With optB88-vdW//rev-vdW-DF2, we obtain for the reaction NH3* + O* → NH2* + OH* on Ru(10-15) (remark: not checked against measurements) a reaction energy with each species adsorbed separately of -0.18 eV.
Calculations on the reaction MoOCl4 → MoOCl3* + Cl* at a full inhibitor layer of butanethiol (bound by BuSH → C4H9S* + ½ H2; 5.9 per nm²), less one molecule per cell, on clean Mo(110) (in-plane cell area 1.54 nm²) with rev-vdW-DF2//r2SCAN+rVV10 (remark: not checked against measurements; the inhibitors move aside, over an unknown barrier) yield a reaction energy from the separated reactants to the adsorbed products of -4.47 eV.